r2SCAN+rVV10 run on Cs3CePu2Se6 (C2/m) finished: Pu 5f orbital occupancy per atom = 5.3, normalized first moment of the occupied Pu 5f projected density of states about the VBM = -1.10 eV, Se 4p orbital occupancy per atom = 4.7, normalized first moment of the occupied Se 4p projected density of states about the VBM = -2.70 eV
DFT (r2SCAN) run on LaFe2Al3 (P6/mmm) finished: Al 3p orbital occupancy per atom = 2.4, Al 3p-band center vs. EF (occupied states) = -3.16 eV
r2SCAN+rVV10 run on Hg3PaS2Cl6 (C2/m) finished: Pa 5f orbital occupancy per atom = 1.8, Pa 5f-band center vs. EF (occupied states) = -1.72 eV
DFT (r2SCAN) run on Ca2La2N3 (C2/m) finished: La 5d orbital occupancy per atom = 1.6, normalized first moment of the occupied La 5d projected density of states about the VBM = -2.12 eV, La 4f orbital occupancy per atom = 0.2, normalized first moment of the occupied La 4f projected density of states about the VBM = -1.66 eV, N 2p orbital occupancy per atom = 4.3, normalized first moment of the occupied N 2p projected density of states about the VBM = -1.90 eV
DFT (r2SCAN) run on Sr5Ge2P (I4/mcm) finished: Ge 4s orbital occupancy per atom = 1.6, normalized first moment of the occupied Ge 4s projected density of states about the VBM = -7.69 eV, Ge 4p orbital occupancy per atom = 4.0, normalized first moment of the occupied Ge 4p projected density of states about the VBM = -1.41 eV, P 3p orbital occupancy per atom = 4.9, normalized first moment of the occupied P 3p projected density of states about the VBM = -2.07 eV
r2SCAN+rVV10 run on PuNCl (R-3m) finished: Cl 3p orbital occupancy per atom = 5.2, normalized first moment of the occupied Cl 3p projected density of states about the VBM = -3.50 eV
DFT (r2SCAN) run on Zr6BCl14 (Cmce) finished: Zr 4d orbital occupancy per atom = 2.7, B 2p orbital occupancy per atom = 2.6, normalized first moment of the occupied B 2p projected density of states about the VBM = -2.17 eV, Cl 3p orbital occupancy per atom = 5.4, normalized first moment of the occupied Cl 3p projected density of states about the VBM = -4.34 eV
r2SCAN+rVV10 run on LiTl3Np2S6 (C2/m) finished: Tl 6s orbital occupancy per atom = 1.9, normalized first moment of the occupied Tl 6s projected density of states about the VBM = -4.11 eV, Tl 6p orbital occupancy per atom = 0.9, Np 6d orbital occupancy per atom = 2.3, Np 5f orbital occupancy per atom = 3.9, normalized first moment of the occupied Np 5f projected density of states about the VBM = -0.76 eV
DFT (r2SCAN) run on NiPd2 (Pnma) finished: Ni 3d orbital occupancy per atom = 8.6, Ni 3d-band center vs. EF (occupied states) = -2.25 eV, Pd 4d orbital occupancy per atom = 9.3, Pd 4d-band center vs. EF (occupied states) = -2.88 eV
r2SCAN+rVV10 run on NaBr2Cl6 (C2/c) finished: Br 4p orbital occupancy per atom = 4.7, normalized first moment of the occupied Br 4p projected density of states about the VBM = -2.48 eV, Cl 3p orbital occupancy per atom = 5.2, normalized first moment of the occupied Cl 3p projected density of states about the VBM = -2.27 eV
r2SCAN+rVV10 run on Sr4PS2 (Cmcm) finished: P 3p orbital occupancy per atom = 4.9, normalized first moment of the occupied P 3p projected density of states about the VBM = -1.99 eV, S 3p orbital occupancy per atom = 5.4, normalized first moment of the occupied S 3p projected density of states about the VBM = -3.89 eV
r2SCAN+rVV10 run on Ba6Au2Ga (Fmmm) finished: Ga 4p orbital occupancy per atom = 3.3, Ga 4p-band center vs. EF (occupied states) = -0.85 eV
r2SCAN+U run on Mn3In2O8 (P-1) finished: O 2p orbital occupancy per atom = 5.0, O 2p-band center vs. EF (occupied states) = -4.41 eV
r2SCAN+rVV10 run on K8I3Cl4 (C2/m) finished: K 3p orbital occupancy per atom = 5.9, normalized first moment of the occupied K 3p projected density of states about the VBM = -15.98 eV, I 5p orbital occupancy per atom = 5.7, normalized first moment of the occupied I 5p projected density of states about the VBM = -4.57 eV, Cl 3p orbital occupancy per atom = 5.8, normalized first moment of the occupied Cl 3p projected density of states about the VBM = -5.16 eV
r2SCAN+rVV10 run on Rb4UPu3S8 (R-3m) finished: Rb 4p orbital occupancy per atom = 6.0, normalized first moment of the occupied Rb 4p projected density of states about the VBM = -12.13 eV, U 6d orbital occupancy per atom = 2.0, U 5f orbital occupancy per atom = 3.1, normalized first moment of the occupied U 5f projected density of states about the VBM = -0.50 eV, Pu 6d orbital occupancy per atom = 2.0
DFT (r2SCAN) run on PtAuSbO6 (C2/c) finished: Sb 5p orbital occupancy per atom = 1.0, normalized first moment of the occupied Sb 5p projected density of states about the VBM = -5.59 eV, O 2p orbital occupancy per atom = 4.9, normalized first moment of the occupied O 2p projected density of states about the VBM = -3.83 eV